Simulation summary

## e + CrH2 → H + CrH+ + 2e (dissociative ionization, gas phase)
ωB97M-V//ωB97X-D3(BJ) results
remark: not checked against measurements
thermodynamic threshold (T = 0 K): 9.67 eV

## sapphire (aluminum oxide)
optB88-vdW//rev-vdW-DF2 results
remark: not checked against measurements
ΔGf(200 °C) from Al(s) and O2(g, 1 bar), harmonic approximation: -3.009 eV atom⁻¹
ΔGf(300 °C) from Al(s) and O2(g, 1 bar), harmonic approximation: -2.945 eV atom⁻¹
ΔGf(400 °C) from Al(s) and O2(g, 1 bar), harmonic approximation: -2.881 eV atom⁻¹

## A-lanthana, manganese incorporated on the lanthanum sublattice, net spin 2 μB at charge +4 and 1 μB at charge +3
DFT (r2SCAN) results
remark: the spin is unsure; may be a broken-symmetry spin state; one charge would lose its carrier to a band; the host also self-traps holes; from an extrapolated curve; such barriers missed their lab check, and real ones can be far lower
Marcus barrier height for hole trapping at the defect with charge +3: 0.30 eV

## F on O's site in amorphous In-Ga-Zn oxide (In:Ga:Zn = 2:3:1), at an O site originally bonded to Ga at 1.88 Å, Ga at 2.02 Å, Zn at 2.12 Å, In at 2.22 Å, Fermi level at the conduction band minimum, against ½F2 and ½O2
DFT (r2SCAN) results
remark: a learned potential made the glass; not checked against measurements; one site in one model
charged-state formation energy (q = +1): -0.71 eV